Calculated properties

SrPdP in P6$_{3}$/mmc | r2SCAN | E$_{f}$ -1.1 eV per atom
SiI$_{2}$ (silicon diiodide) in P$\bar{3}$m1 | r²SCAN+D4 | average volume per atom 35 A^3/atom
La$_{6}$ScTl in Fm$\bar{3}$m | r2SCAN | DOS at the Fermi level 1.37 per eV per atom
Ba2SrSbN in Cmcm | r²SCAN+rVV10 | crystallographic density D$_{x}$ 5.30 g/cm^3 | energy relative to competing phases 22 meV/atom | cohesive energy per atom 3.92 eV per atom
HgIF in Pmmn | r2SCAN | optical permittivity ε$_{opt}$ 4.98
KScTe2 in R-3m | r²SCAN with spin-orbit coupling | r2SCAN spin splitting at the valence band maximum 0.000 meV | α$_{R}$ (VBM, r2SCAN) 0.00 eV Å | r²SCAN spin-splitting energy ΔE at the CBM 0.000 meV | Rashba parameter at the conduction band minimum (r2SCAN) 0.00 eV Å | valence-band-edge valley splitting calculated with r²SCAN 0.000 meV
NaScI$_{3}$ in P$\bar{6}$c2 | r²SCAN+rVV10 | maximum Drude plasma frequency 3.05 eV | plasma frequency anisotropy ω$_{p}$,max/ω$_{p}$,mid 3.9
Bi$_{3}$O$_{2}$SI$_{3}$ in P4mm | r²SCAN+rVV10, averaged at 300 K | average effective mass of holes 0.53 m_0
olivine-type Ca$_{2}$SnS$_{4}$ | HSE06 | calculated bandgap 3.4 eV [experiment: Ca2SnS4 (orthorhombic): band gap 2.32 eV]
AgHg$_{3}$ in Pm$\bar{3}$m | r2SCAN | E$_{f}$ 0.1 eV per atom
Sc$_{2}$Hf$_{3}$Ti$_{7}$N$_{12}$ in P$\bar{3}$m1 | r2SCAN | E$_{f}$ -2.0 eV per atom
CaCo$_{2}$Si$_{2}$ in I4/mmm | PBEsol | average volume per atom 15 A^3/atom
ZrCu$_{2}$Cd(110) surface in Fm$\bar{3}$m | r2SCAN | E$_{vac}$ − E$_{F}$ 4.1 eV
In$_{3}$AsSe$_{2}$I$_{2}$ in Imm2 | r²SCAN+rVV10 | m$_{e}$* 0.20 m_0
RuP$_{6}$S$_{2}$ in C2/m | HSE06 | calculated bandgap 0.1 eV
BaZn$_{4}$As$_{2}$ in Cmmm | r²SCAN+rVV10 | solar absorptance α$_{s}$ (flat surface) 54 % | −ε$_{1}$/ε$_{2}$ at 1550 nm 0.79 | optical reflectivity at a wavelength of 1550 nm 59 % | luminous transmittance in daylight (10 nm film) 29 % | reflectance contrast between polarisations at 1550 nm 52 points | principal plasma energy ratio ħω_p,mid/ħω_p,max 0.89
CaPt in Pm$\bar{3}$m | r2SCAN | E$_{f}$ -0.9 eV per atom
ZrP (zirconium monophosphide) in R3m | r2SCAN | energy relative to competing phases 47 meV/atom | DOS at the Fermi level 0.22 per eV per atom
Cu$_{2}$H in P$\bar{3}$m1 | r2SCAN | optical transmission window width above the lowest-energy plasmon 0.00 eV | photon-energy span of the hyperbolic band 0.42 eV | chroma in the L*a*b* color space 12 | lightness index L* 81 | a* (redness/greenness) 1 | CIELAB yellow-blue coordinate b* 11
RbBr$_{3}$ (rubidium tribromide) in P2$_{1}$ | r2SCAN | total magnetic moment per atom 0.0 μB per atom
CsMoO$_{2}$(AsO$_{4}$) in Fddd | r²SCAN with independent particles and HSE06's gap, at 589 nm | birefringence at 589 nm (if below the direct band gap) 0.093 | index of refraction at λ = 589 nm (if hν is below the direct bandgap) 1.91
Bi$_{2}$Sn$_{2}$Te$_{5}$ in P$\bar{3}$m1 | optB86b-vdW | crystallographic density D$_{x}$ 7.05 g/cm^3 | energy relative to competing phases 37 meV/atom | DOS at the Fermi level 0.06 per eV per atom
K$_{2}$MoO$_{3}$S in C2/m, start: r²SCAN | GW (G0W0 from r²SCAN) | calculated bandgap 5.5 eV
Li12BaSn in Fm-3c | r2SCAN | average volume per atom 25 A^3/atom